P63mc phase of ZnO incorporating 2.6×10²¹ Hf atoms per cm³ in place of 6.25% of its Zn atoms, periodic impurity array (q = 0), undoped r2SCAN latt. params., site sym. 3m, w/o SOC | LAK on r2SCAN geometries (remark: the same calculation in HSE06 missed its lab check; another form is close in energy, and other methods may prefer it) | optical effective mass for E ∥ c (pure host, rigid bands, equal electron count) 0.669 m_0 | conductivity effective mass perpendicular to c (pristine host, rigid-band model, same electron density) 0.711 m_0
2H-MoSe2 (P63/mmc) with V on 4.17% of the Mo sites (6.7×10²⁰ cm⁻³), bulk layered crystal, periodic array of neutral dopants, at the undoped r2SCAN+rVV10 lattice, no spin-orbit coupling | HSE06 on r2SCAN+rVV10 geometries (remark: this method missed its lab check) | conductivity effective mass along c for the undoped host with rigid bands at the same hole concentration 1.23 m_0 | optical mass for E ⊥ c in the rigid-band model of the undoped crystal at matched hole density 0.806 m_0
rutile GeO2 (P42/mnm) with Cl on 3.12% of the O sites (2.2×10²¹ cm⁻³), periodic array of neutral dopants, at the undoped r2SCAN lattice, no spin-orbit coupling | LAK on r2SCAN geometries (remark: the same calculation in HSE06 missed its lab check) | optical effective mass for E ∥ c (pure host, rigid bands, equal electron count) 0.488 m_0 | conductivity effective mass perpendicular to c (pristine host, rigid-band model, same electron density) 0.592 m_0
rutile GeO₂ (P42/mnm) with Sb/(Sb+Ge) = 2.08% (7.5×10²⁰ cm⁻³), periodically repeated neutral dopants, lattice constants fixed at the undoped r2SCAN values, no SOC | TASK on r2SCAN geometries (remark: the same calculation in HSE06 missed its lab check) | optical effective mass for E ∥ c (pure host, rigid bands, equal electron count) 0.375 m_0 | conductivity effective mass perpendicular to c (pristine host, rigid-band model, same electron density) 0.460 m_0
InN (P63mc) with Te on 1.39% of the N sites (4.5×10²⁰ cm⁻³), periodic array of neutral dopants, at the undoped r2SCAN lattice, no spin-orbit coupling | TASK on r2SCAN geometries (remark: the same calculation in HSE06 missed its lab check) | optical effective mass for E ∥ c (pure host, rigid bands, equal electron count) 0.288 m_0 | conductivity effective mass perpendicular to c (pristine host, rigid-band model, same electron density) 0.318 m_0
P63mc phase of ZnO incorporating 1.2×10²¹ V atoms per cm³ in place of 2.78% of its Zn atoms, periodically repeated neutral dopants, lattice constants fixed at the undoped r2SCAN values, no SOC | LAK on r2SCAN geometries (remark: the same calculation in HSE06 missed its lab check) | optical effective mass for E ∥ c (pure host, rigid bands, equal electron count) 0.458 m_0 | conductivity effective mass perpendicular to c (pristine host, rigid-band model, same electron density) 0.475 m_0
Te-substituted GaAlAs₂ (P-4m2, 3.12% of As atoms replaced, dopant density 6.8×10²⁰ cm⁻³), neutral dopants arranged periodically in an ordered alloy, fixed undoped r2SCAN cell, without spin-orbit interaction | LAK on r2SCAN geometries (remark: the same calculation in HSE06 missed its lab check) | optical effective mass for E ∥ c (pure host, rigid bands, equal electron count) 0.395 m_0 | conductivity effective mass perpendicular to c (pristine host, rigid-band model, same electron density) 0.337 m_0
Mo-site-doped 2H-MoS₂ (P63/mmc) with an atomic ratio Ta/(Mo + Ta) of 3.12% (5.8×10²⁰ cm⁻³), layered bulk crystal, periodic neutral dopants, pristine r2SCAN+rVV10 cell, no SOC | TASK on r2SCAN+rVV10 geometries (remark: the same calculation in HSE06 missed its lab check) | conductivity effective mass along c for the undoped host with rigid bands at the same hole concentration 1.05 m_0 | optical mass for E ⊥ c in the rigid-band model of the undoped crystal at matched hole density 0.727 m_0
crystalline InGaZnO₄ (R3m) at a substitutional B doping level of 3.1×10²¹/cm³ (Zn-site fraction 25%), ordered uncharged dopants of point symmetry m, crystal with separate gallium and zinc layers, r2SCAN-optimized lattice of the undoped material, spin-orbit effects ignored | HSE06 on r2SCAN geometries (remark: this method missed its lab check; the host is distorted throughout the cell; another form is close in energy, and other methods may prefer it) | optical effective mass for E ∥ c (pure host, rigid bands, equal electron count) 1.05 m_0 | conductivity effective mass perpendicular to c (pristine host, rigid-band model, same electron density) 0.532 m_0